Simulation summary

PtNi2(010) in P2_1/m, No. 11, 6.7 Å thick film
functional: PBE
mean distance to the nearest neighbour: 2.467 Å
distance between the film's outermost nuclei: 5.266 Å
shortest distance between two atoms: 2.424 Å

HfZrO4 in P21, (001) surface, 15.6 Å film
functional: WC
electron affinity: 0.9 eV

InGa2Al3As4P2 in P1, No. 1
functional: MACE-MPA-0+D3(BJ) (machine-learned potential)
formation energy: -0.4 eV per atom

La3Mg in Pm-3m, (111) surface, 14.5 Å film
functional: PBEsol
surface energy: 0.8 J/m²

Ti2IrPtSi4 in Pm, Mg substituting for Ti (site 2 of 2), 1 in 8
functional: PBEsol
substitution energy: 1.8 eV

B2 RuAl in Pm-3m, neutral Al-on-Ru antisite, 32-atom cell
functional: r2SCAN
mean outward shift of the defect site's first shell of neighbours: 0.109 Å
largest shift of a host atom: 0.109 Å

GeSn2N4 in P21/m
functional: MACE-MPA-0 (machine-learned potential)
bulk modulus: 139 GPa

Cd3S2Se in Cm, No. 8, As_Se (site 1 of 2), substitution level 1/6
functional: PBEsol
lattice constant a: 15.54 Å
lattice constant b: 4.104 Å
lattice constant c: 10.03 Å
mean distance from the doped site to its 4 nearest neighbours: 2.574 Å
change in volume per atom: -0.210 %

B5P3As2 in R3m, neutral Li interstitial, 40-atom cell
functional: r2SCAN
largest shift of a host atom: 0.056 Å

Ga2AlAs3 in Imm2, neutral Ga interstitial, 30-atom cell, from the pure elements
functional: revTPSS
remark: doubtful: it includes the strain energy of another functional's geometry
formation energy: 2.3 eV

Co2Ni(0001) in P-3m1, No. 164, 18.0 Å thick film
functional: LDA
density of states within about 0.2 eV of the Fermi level: 1.097 states/eV per atom
spin polarisation near the Fermi level: -71.22 %
largest spin moment on one atom: 1.771 μB

CoNi2Al3(10-10) in P-3m1, No. 164, 3.5 Å thick film
functional: r2SCAN
remark: doubtful: it includes the strain energy of another functional's geometry
surface energy: 2.3 J/m²

InGaAlP3(110) in C222_1, No. 20, 10.6 Å thick film
functional: r2SCAN
calculated band gap: 0.9 eV

wurtzite aluminium nitride in P6_3mc, No. 186, neutral Li_i, supercell size: 36 atoms, chemical potential limit: Al-rich
functional: r2SCAN
remark: doubtful: it includes the strain energy of another functional's geometry
formation energy: 4.5 eV

InGaAl2S6 in R3, No. 146
functional: PBEsol
volume: 18 Å³ per atom

Ru3IrNi2Al6 in P4mm, No. 99
functional: PBE
density of states within about 0.4 eV of the Fermi level: 0.373 states/eV per atom

Al2GeSiO7(010) in Cm, No. 8, 7.8 Å thick film
functional: r2SCAN+D3(BJ)-ATM
ionization energy: 7.7 eV

Nb4S3Se4Te in Cm, No. 8
functional: LDA
formation energy: -1.0 eV per atom

Al2GaBNP3 in Amm2, No. 38, Si_N, substitution level 1/4
functional: PBEsol
lattice constant a: 3.519 Å
lattice constant b: 7.096 Å
lattice constant c: 10.34 Å
mean distance from the doped site to its 4 nearest neighbours: 2.353 Å
change in volume per atom: 3.900 %

TiFe, (110) film, about 12 Å thick, with Zn for the outermost Fe
functional: WC
density of states within about 0.2 eV of the Fermi level: 0.765 states/eV per atom

InGaAl3As5 in Cm, No. 8
functional: PBE
remark: doubtful: it includes the strain energy of another functional's geometry
formation energy: -0.4 eV per atom

lead(II) selenite(001) in P2_1/m, No. 11, 19.2 Å thick film
functional: HSE06@PBE
calculated band gap: 4.2 eV
lab value: bulk PbSeO3 (P21/m): band gap 3.17 eV

ZrNi4Zn in F-43m, neutral Ni vacancy, 24-atom cell
functional: PBEsol
mean outward shift of the defect site's first shell of neighbours: -0.059 Å
largest shift of a host atom: 0.074 Å

Ga2Al2As3P in Pm, No. 6, Si_As (site 3 of 3), doped with 16.7% silicon
functional: PBEsol
lattice constant a: 6.590 Å
lattice constant b: 3.935 Å
lattice constant c: 6.813 Å
mean distance from the doped site to its 4 nearest neighbours: 2.414 Å
change in volume per atom: -0.262 %